DFT results

Within HSE, Na3Ba4CuTe4F4 (P-42m) is found to have a theoretical band gap including spin-orbit coupling of 2.98 eV.